Calculated properties

N3Ta4 (I4/mmm, no. 139), Si substituting for N, vacancy-ordered rock-salt structure, the lowest of the inequivalent sites / r2SCAN / Bader charge on Si -1.32 e / local magnetic moment on Si 0 μB / relaxation volume ΔV_rel 12.5 Å³ / d_min(Si-Ta) 2.37 Å
fluorinated wurtzite ZnO(10-10) with 11.9 F per nm², B atom (in BCl2; bonded to 2 Cl, and to O of the surface) of reacted BCl3 (split into BCl2 (on O) and Cl (on Zn)), coverage 0.75 per nm² / HSE06 ΔSCF on r2SCAN+rVV10 geometries (remark: its lab check passed, but had no case like this; the surface is metastable, as it has a lower form; other products may be lower) / B 1s core ionization energy (relative to the vacuum level of the surface with no adsorbate, calibrated using one experimental peak) 199.64 eV
GaN(0001) at 3 F per 4 top-layer Ga, in which 2.9 N atoms per nm² have each been replaced by 3 F, 1.05 nm² cell / HSE06//r2SCAN+rVV10 (remark: a rebuilt layer, which a real surface needn't reach; the polar slab has an unscreened field) / vacuum potential energy step change from the unmodified surface, relative to the deep-slab potential 0.30 eV
GaSb (F-43m, no. 216), Si_Sb substitutional defect at a 90° Shockley partial with Sb core, Burgers vector 1/6⟨112⟩, line along ⟨110⟩, glide plane (111), core structure: glide set, with the double-period reconstruction, one defect per 17.3 Å of line / HSE06 on r2SCAN geometries (remark: not checked against measurements; an electronic state is unsure) / lowest-formation-energy charge state in the dislocation core, E_F at midgap -1 e / most stable charge state in the bulk with the Fermi level at mid-gap -1 e
C (Fd-3m, no. 227), substitutional Be impurity next to a substitutional B impurity, in its lowest form at each charge / HSE06 (remark: the pair may not be bound) / relaxation volume (charge state -2, electron reservoir at the VBM) 5.9 Å³ / relaxation volume in charge state -2 with the Fermi level at the conduction band minimum 4.1 Å³ / change in formation energy per unit tensile biaxial strain in the (001) plane for charge state -2 with the Fermi level at the valence band maximum -302 meV/% / dE_f/dε for uniaxial stress ∥ [110] (ε > 0 in tension, q = -2, E_F = E_VBM, min. over orientations) -184 meV/% / strain coefficient of the formation energy (tension positive) for uniaxial loading along [110] with free lateral relaxation, most positive over orientations, charge -2, Fermi level at E_V -115 meV/%
anatase TiO2 (I41/amd), Ni on Ti's site, net spin 0 μB at charge 0 and 1 μB at charge -1 / HISS (remark: the same atoms are lower as another defect; this method missed its lab check) / acceptor ionization energy (0/-1) 1.29 eV / E_c − ε(0/-1) 3.17 eV
SiH3–H bond-breaking step SiH4* → SiH3* + H* on Si-terminated t-WSi2(112) with 4.0 N(CH3)2 nm⁻² preadsorbed, 1.24 nm² cell / optB88-vdW//rev-vdW-DF2 (remark: not checked against measurements) / ΔE_rxn (species adsorbed separately) -0.64 eV
amorphous SiOₓ with x = 1.75 (modelled as Si40O70), reaction Si-Si + HBr → Si-Br + H-Si of one molecule with one Si-Si bond, at one 2.38 Å bond picked as typical, with the attacked Si bonded to 3 O and 1 Si, and the leaving Si to 3 O and 1 Si at angles of 107°, 108° and 118° to the bond, with the molecule beside it, before it reacts / r2SCAN+rVV10 (remark: the glass is a bond-switching model) / QTAIM charge of the attacked Si center 2.39 e / q_Bader(leaving Si) 2.53 e / Bader charge of the molecule-derived Br -0.25 e / partial charge (Bader) on the transferred H 0.26 e
the reaction Ti(N(CH3)2)3Cp(NH)* → Ti(HN(CH3)2)(N(CH3)2)2CpN* on N/Ti-terminated TiN(100) / harmonic transition-state theory on RPBE//rev-vdW-DF2 (remark: only an estimate, as no saddle converged; further bonds break past the saddle) / 200 °C forward rate constant, log10(k/s⁻¹) 5.4 / 300 °C forward rate constant, log10(k/s⁻¹) 6.9 / 400 °C forward rate constant, log10(k/s⁻¹) 7.9 / log10(k_−1/s⁻¹), reverse step, T = 300 °C -1.8
TS for gas-phase protolytic ligand exchange between ZrCl4 and (CH3)3CNH2 forming Zr((CH3)3CNH)Cl3 with release of HCl, singlet path / ωB97X-D3(BJ) / imaginary frequency magnitude 122 cm-1 / Hirshfeld group charge Q of the atoms originating from the first reactant -0.08 e
a-In–Ga–Zn–O with cation ratio In:Ga:Zn = 10:1:1, O atom (bonded to 2 In and 1 Ga; 3.29 Å from the defect) at an O vacancy holding one H (charge +1; as H on metal; the missing O was bonded to 3 In and 1 Zn; nearest metals In at 2.2 Å, In at 2.3 Å, Zn at 2.7 Å, In at 2.7 Å and Zn at 3.6 Å) / LAK on r2SCAN geometries (remark: such values missed their lab check; a learned potential made the glass) / ¹⁷O QCC (C_Q) 4.27 MHz
reaction of IrHF5 with H2 to form IrH2F4 and HF in the gas phase / ωB97X-D3(BJ) (remark: a species has a lower, rearranged form) / distance between the newly bonded Ir and H atoms in the first product 1.54 Å / Ir–H Mayer bond order in the first product (new bond) 0.81 / q_Hirshfeld(Ir) in product 1 0.66 e
thermal ALD of Cu on Cu(111) with [Cu(iPr-amd)]2 as precursor and Zn(C2H5)2 as co-reactant, doses: 10 Pa for 2 s then 100 Pa for 10 s, with 5 s purges, iPr-amd: N,N'-diisopropylacetamidinate / a mean-field microkinetic model on optB88-vdW//rev-vdW-DF2 (worse than guessing on published processes) (remark: this model missed its lab check; the window may not be saturated; the precursor already loosens a ligand as it lands; the model has no sink for the precursor's carbon, so any that stays limits growth; no sign that the precursor is stable) / upper edge of the ALD window within the scanned range of 50 to 400 °C 75 °C
beta-N4Si3, antisite Si on the N sublattice next to B substituting for Si, charge +1, spin 1/2, on the N site with 3 Si at a mean 1.73 Å, about C1 symmetry, nucleus: N with 1 B at 1.55 Å and 2 Si at 1.74 to 1.75 Å, 2.54 Å from the atom with the most spin / DD-PBE0 on HSE06 geometries / isotropic hyperfine parameter A_iso of ¹⁴N 21.9 MHz / ¹⁴N anisotropic hyperfine constant b (A∥ = a + 2b) 6.32 MHz / e²Qq/h (¹⁴N) -2.00 MHz / N↑ − N↓ in the atom's Voronoi cell 0.120 electrons
one N atom on free-standing monolayer h-BN with a four-atom hole (one N and its three neighbours) whose 6 rim atoms are replaced by O / r2SCAN+rVV10 (remark: r2SCAN+rVV10 missed the one such barrier measured; the atom probably desorbs more easily than it passes; changing places with one of the sheet's atoms may be far easier) / energy barrier from its landing spot through the sheet to the opposite side 0.48 eV
Co(CH2CHCH2)(CO)3* → Co(CO)3* + CH2CHCH2* on Si/CoSi2(111) (Si-terminated substrate, 16.1 added Si/nm²), 1.49 nm² cell / optB88-vdW//rev-vdW-DF2 (remark: the same calculation in rev-vdW-DF2 missed its lab check on clean surfaces' barriers; it binds differently on the clean surface; the clean surface's value is doubtful) / TS energy shift, covered minus clean surface, gas-referenced -0.06 eV
AlHI2* → AlHI* + I* step on the (101) face of Al/Cu-terminated θ-CuAl2 / rev-vdW-DF2 (remark: this method puts whole depositions too far uphill) / ΔE_rxn (species adsorbed separately) -0.13 eV
amorphous Al2O3 layer between (110)-oriented tungsten electrodes with an additional 6.2 oxygen atoms per square nanometre, O vacancy (3.8 Å into the amorphous Al2O3 from the electrode's outer plane; nearest its centre are O at 1.5 Å, Al at 1.9 Å and Al at 2.2 Å) in a stack / PBEsol on r2SCAN geometries (remark: atoms' shifts narrowly missed their lab check; one small model of the interface; the stack has a lower, rebuilt form; includes a wider rearrangement of the stack; a lower structure may be missing) / initial-state contribution to the defect-induced O 1s binding-energy shift ΔE_B of an individual atom 3.2 Å from the defect center (algebraically higher of 2 distinct shifts at that distance) 0.44 eV / defect-induced O 1s core-level binding-energy shift without final-state effects, for an individual atom 3.3 Å from the defect centre 1.12 eV / defect-induced Al 2p core-level binding-energy shift without final-state effects, for an individual atom 3.3 Å from the defect centre 0.98 eV / defect-induced O 1s core-level binding energy shift (initial-state approximation, single atom at 3.4 Å from the defect centre, lower-valued of 2 groups there) 0.30 eV / initial-state contribution to the defect-induced O 1s binding-energy shift ΔE_B of an individual atom 3.4 Å from the defect center (algebraically higher of 2 distinct shifts at that distance) 0.67 eV
NbCl5 + GeH4 → NbHCl4 + GeH3Cl (gas-phase ligand exchange) / CCSD(T)//ωB97X-D3(BJ) (remark: not checked against measurements; its basis overbinds saddles with such heavy atoms, so the barrier is probably too low) / activation enthalpy at 298 K relative to the separated reactants on the singlet surface 86.2 kJ/mol
slab of AlN(10-10) with one OH adsorbed at each top-layer Al site and one H at each top-layer N site, etch step *Al + *NH2 + HBr(g) → *Al-Br + NH3(g) (HBr turning NH2 into NH3; once the site has reacted with 1 HBr), 0.93 nm² cell / RPBE//r2SCAN+rVV10 (remark: not checked against measurements; the surface is metastable, as it has a lower form) / ΣE(isolated products) − ΣE(isolated reactants) 0.48 eV
B2Ta (P6/mmm, no. 191), added Sn atom, having taken the site of one B, which it pushed off / r2SCAN / local magnetic moment on Sn 0 μB / relaxation volume ΔV_rel 32.8 Å³ / d_min(Sn-B) 2.11 Å / d_min(Sn-Ta) 2.66 Å
a regular Si-Si bond near the interface of SiO2 on relaxed Si0.25Ge0.75(001), 0.7 Å into the Si0.25Ge0.75 from interface 2, total charge 0, reaction: Si-Si + NH3 → Si-NH2 + H-Si / HSE06 (remark: one path at one site in one model; an end point may not be fully relaxed; the path dips below its start; not checked against measurements) / initial-state energy relative to the isolated neutral site and gas-phase NH3 0.77 eV
TiSi2O6 with an amorphous structure, one NH3 molecule, at one cell's lowest site, centred 2.16 Å from the nearest atom of the undisturbed glass, closest contact N to Ti 2.27 Å / rev-vdW-DF2 on r2SCAN+rVV10 geometries (remark: not checked against measurements; a learned potential made the glass; bonds of the glass change) / ΔE_sol (free gas → dissolved state, negative if exothermic) -1.01 eV
aminated monoclinic HfO2(001), with 3.8 bridging NH2 and 3.8 bridging OH per nm², surface Hf atom (bonded to 5 O, and to O of the adsorbate; 1.4 Å below the adsorbate-free surface's top heavy atom) beside reacted atomic O (turned into H2NO (with NH2 from the slab, on Hf)), coverage 0.95 per nm² / PBEsol ΔSCF on r2SCAN+rVV10 geometries (remark: its lab check passed, but had no case like this; the surface is metastable, as it has a lower form; its calibration, in a metal, may not carry over; other products may be lower; less sure for a transition metal in a compound) / Hf 4f7/2 core ionization energy (relative to the vacuum level of the surface with no adsorbate, calibrated using one experimental peak) 20.29 eV